Computed values

clean Pt(111), ordered monolayer of the phosphonic acid C8H19O3P (R-PO(OH)2 → RPO3H* + ½ H2, R = octyl), molecules packed at 4.28 per nm², 2 to a cell; r2SCAN+rVV10 on rev-vdW-DF2 geometries (remark: not checked against measurements); work function of the uncoated surface: 5.84 eV
adsorbate-free θ-phase TaN(0001) with Ta as the top layer, ordered monolayer of the phosphonic acid C4H11O3P (R-PO(OH)2 → RPO3H* + ½ H2, R = butyl), molecules packed at 3.84 per nm², 2 to a cell; BEEF-vdW on rev-vdW-DF2 geometries (remark: not checked against measurements); work function of the uncoated surface: 5.25 eV
bare Al(111), ordered monolayer of the thiol C6H6S (R-SH → RS* + ½ H2, R = phenyl), 3.63 molecules per nm², 1 per cell; rev-vdW-DF2 (remark: not checked against measurements); work function of the uncoated surface: 4.25 eV
bare Ta(110), ordered monolayer of the thiol C6HF5S (R-SH → RS* + ½ H2, R = pentafluorophenyl), 3.72 molecules per nm², 2 per cell; optB88-vdW on rev-vdW-DF2 geometries (remark: not checked against measurements; noisy by about 0.05 eV); work function of the uncoated surface: 4.99 eV
uncoated beta-Mo2N(001), ordered monolayer of the carboxylic acid C5H10O2 (R-COOH → RCOO* + ½ H2, R = butyl), molecules packed at 3.69 per nm², 2 to a cell; r2SCAN+rVV10 on rev-vdW-DF2 geometries (remark: not checked against measurements; r2SCAN+rVV10's magnetism here may be an artefact); work function of the uncoated surface: 3.80 eV
clean Co(0001), ordered monolayer of the alcohol C10H5F17O (R-OH → RO* + ½ H2, R = 1H,1H,2H,2H-perfluorodecyl), molecules packed at 3.81 per nm², 2 to a cell; optB88-vdW on rev-vdW-DF2 geometries (remark: not checked against measurements; noisy by about 0.05 eV); work function of the uncoated surface: 5.24 eV
clean Ni(111), ordered monolayer of the carboxylic acid C12H25NO2 (R-COOH → RCOO* + ½ H2, R = 11-aminoundecyl), molecules packed at 3.85 per nm², 1 to a cell; optB88-vdW on rev-vdW-DF2 geometries (remark: not checked against measurements; noisy by about 0.05 eV); work function of the uncoated surface: 5.39 eV